DFT results

Cl-capped silicon (100)-(2×1) surface, one Cl on each atom of the dimers, tricarbonyl(trimethylenemethane)ruthenium adsorbed, 1.18 nm² supercell, gas pressure 10 Pa by transition-state theory on ωB97M-V//r2SCAN+rVV10 (remark: not checked against measurements) => log10 of the equilibrium fractional coverage by the intact molecule, ignoring reactions (250 °C) -9.8
clean Cu(111), HfCl4 adsorbed on a full inhibitor layer of pinacolborane (bound by HBpin → BC6H12O2* + ½ H2; 2.7 per nm²), less one molecule per cell,, surface cell area 1.48 nm² by optB88-vdW//r2SCAN+rVV10 (remark: not checked against measurements; the inhibitors move aside, over an unknown barrier) => molecular adsorption energy (negative if bound) -1.31 eV
bare Ru(0001), reaction C7H5O* + H2 → benzaldehyde + H* at a full inhibitor layer of benzaldehyde (bound by benzaldehyde → C7H5O* + ½ H2; 2.5 per nm²), 1.57 nm² cell by optB88-vdW//r2SCAN+rVV10 (remark: r2SCAN+rVV10 missed its lab check on layers' densities and losses) => transition-state energy (relative to the separated reactants) 0.12 eV, largest barrier from a minimum on the path itself 0.17 eV, reaction energy (from the separated reactants to the adsorbed products) -0.71 eV, reaction energy (from the separated reactants to the separated products) 1.95 eV, desorption energy of the gaseous product 2.66 eV
bare TiN(100) surface, reaction [C2H5S]* + Ru(tmm)(CO)3 → [C2H5S]Ru(tmm)(CO)2* + CO (Ru(tmm)(CO)3 = tricarbonyl(trimethylenemethane)ruthenium) at a full inhibitor layer of diethyl sulfide (bound by Et2S → C2H5S* + C2H5*; 2.2 per nm²), less one molecule per cell,, surface cell area 1.78 nm² by r2SCAN+rVV10 (remark: not checked against measurements) => reaction energy (from the separated reactants to the adsorbed products) -0.39 eV